Computed values

*BBr3 → *BBr2 + *Br over Mo(321)
functional: harmonic transition-state theory on rev-vdW-DF2
remark: this method missed its lab check on barriers; no saddle, as the path falls straight to the products; a reactant or product has no intact minimum; further bonds break past the saddle
common logarithm of the rate constant of the back reaction in s⁻¹ per site, at 300 °C and unit coverages: 3.7

loss of one I atom from adsorbed SiClI to the surface, forming SiCl* and I*, on Si-terminated MoSi2(112) in the tetragonal phase
functional: harmonic transition-state theory on rev-vdW-DF2
remark: this method missed its lab check on barriers; the surface itself rearranges
common logarithm of the rate constant of the back reaction in s⁻¹ per site, at 300 °C and unit coverages: 9.1

*CH3CH(CH3)CH2CH(CH3)CH3 → *CH3CH(CH3)CH2C(CH3)CH3 + *H over Ru(10-15)
functional: harmonic transition-state theory on RPBE//rev-vdW-DF2
common logarithm of the rate constant of the back reaction in s⁻¹ per site, at 300 °C and unit coverages: 7.1
log10 of the reaction probability per gas-surface collision at 300 °C: -13.3

SiBrI2_ad → SiBrI_ad + I_ad on TiSi2(021) (C49 phase, Si termination, axes b > c > a)
functional: harmonic transition-state theory on optB88-vdW//rev-vdW-DF2
remark: the same calculation in rev-vdW-DF2 missed its lab check on barriers; the surface itself rearranges; further bonds break past the saddle
common logarithm of the rate constant of the back reaction in s⁻¹ per site, at 300 °C and unit coverages: 6.3